Calculated properties

## interstitially dissolved carbon at the asymmetric 86° boundary between (8 9̄ 1 5) and (4 3̄ 1̄ 1̄5) facing planes in hcp ruthenium, number 26 of 84 candidate sites, most stable first, ranked by a machine-learned force field, solute areal density 0.97 nm⁻²
RPBE results
remark: not checked against measurements
binding energy relative to the solute's most stable bulk Ru site, negative when bound: -0.79 eV